Simulation summary

ferroelectric orthorhombic HfO2, point defect Ta_Hf, total magnetic moment 1 μB for q = -2 and 0 μB for q = -3, metastable configuration at q = -3 by HSE (remark: one charge is never the lowest (negative U)) => triple acceptor level (2-/3-) above Ev 5.31 eV, triple acceptor level (2-/3-) below Ec 0.78 eV